Simulation summary

According to PBE+D3(BJ), Sn substituting for Al in AlB2P2As (space group Imm2) (1 in 5) (remark: doubtful: it includes the strain energy of another functional's geometry) has a substitution energy of 2.22 eV.

According to PBE0@PBE, the GeSi₃ (112̄0) surface (space group P3m1) (11.7 Å slab, dangling bonds saturated with H) has a calculated smallest direct gap of 2.818 eV.

At the PET-OMAD-S (machine-learned potential) level, the CCdSSi (112̄0) surface (space group P3m1) (5.0 Å thick film) shows a surface energy of 0.79 J/m2.

At the r2SCAN meta-GGA level, the (10-10) surface of wurtzite InSb (space group P63mc) (11.9 Å film) shows an electron affinity of 3.92 eV. In the lab, InSb (F-43m) shows an electron affinity of 4.59 eV (300 K).

According to GGA-PBEsol, the nickel monosilicide (001) surface (space group Pmmn) (18.7 Å thick film) has a surface energy of 2.10 J/m2.

At the GGA-PBE level, Ga₂In₂PSb₃ (space group R3m) shows a density of 5.142 g/cm³, a mean distance to the nearest neighbour of 2.665 Å, a lattice constant a of 4.429 Å, a lattice constant c of 43.64 Å, a mean distance from P to its 4 nearest neighbours of 2.616 Å and a mean distance from Sb to its 4 nearest neighbours of 2.758 Å.

According to HSE06+D3(BJ), the In₂PSb (112̄0) surface (space group P3m1) (4.4 Å thick film) has an electron affinity of 3.38 eV.

According to PET-OMat-S+D3(BJ) (machine-learned potential), a neutral Li interstitial in Sc7InN8 (space group C2/m) (32-atom cell, from the pure elements) has a formation energy of 2.32 eV.

According to HSE06 hybrid DFT, a sheet of 1T-CrTe2 (space group P-3m1) (2 layers) has a calculated band gap of 0.00 eV.

At the rev-vdW-DF2 level, an isolated sheet of tetragonal iron monotelluride (3-layer) shows a magnetic moment of 0.98 μB/atom.

At the HSEsol level, As₄HfMo (space group Cm) shows a calculated gap between filled and empty levels of 0.113 eV.

According to optB88-vdW, the hexagonal germanium oxide (0001) surface (9.5 Å thick film) has a surface energy of 1.08 J/m2.

According to GFN1-xTB (tight binding), Si5Ge3 (space group P-43m) has a highest zone-centre vibration of the computed cell of 411.4 cm⁻¹ and an energy of mixing from Ge and Si in the Fd-3m structure of -67.07 meV/atom.

According to r2SCAN meta-GGA, an isolated sheet of GeS₂Sb₂Te₂ (space group R3m) (layer count 1) (remark: doubtful) has an electron affinity of 4.86 eV.

According to PBE+D3(BJ), Si_Ga (next to 4 As) in Al₂As₂Ga₃P₃ (space group Cm) (1/9 substitution) has a calculated widest gap near the Fermi level of 1.353 eV and a calculated gap between filled and empty levels of 0.000 eV.

According to GGA-PBEsol, the (11-20) surface of Li2SnN2 (space group P-3m1) (4.9 Å film) has a mean distance to the nearest neighbour of 2.066 Å, a distance between the film's outermost nuclei of 3.661 Å and a shortest distance between two atoms of 1.992 Å.

At the GGA-PBEsol level, Mn substituting for Mo (next to 4 Mo and 4 W) in WMo2 (space group C2/m) (1 in 24) shows a density of states within about 0.4 eV of the Fermi level of 0.622 states/eV per atom, a spin polarisation near the Fermi level of 7.06 %, a net spin moment of the cell of 1.904 μB and a largest spin moment on one atom of 1.936 μB.

According to GGA-PBE, neutral Hgᵢ in Hg₂S₃Zn (space group P3m1) (24-atom host supercell) has a largest shift of a host atom of 1.575 Å.

According to GGA-PBE, TaNbN2 (space group Pmc21) has a bulk modulus of 211 GPa.

According to GGA-PBEsol, TaNb3N4 (space group C2) has a bulk modulus of 345 GPa.

According to GGA-PBE, the (11-20) surface of Al4PAs2Sb (space group R3m) (6.1 Å film) has an electron affinity of 5.00 eV.

According to GGA-PBE, CoNi₃O₆ (space group R3) has a density of 6.052 g/cm³, a mean distance to the nearest neighbour of 1.913 Å, a lattice constant a of 4.874 Å, a lattice constant c of 13.24 Å, a mean distance from Ni to its 6 nearest neighbours of 1.966 Å and a mean distance from Co to its 6 nearest neighbours of 1.906 Å.

At the r2SCAN+rVV10 level, neutral Va_Se (site 2 of 2) in Pt₃Se₂Te₄ (space group Cm) (27-atom host supercell) shows a density of states within about 0.4 eV of the Fermi level of 0.306 states/eV per atom.

At the GGA-PBEsol level, AuCuSe₈Zr₄ (space group F4̄3m) shows a volume of 23.3 Å³/atom.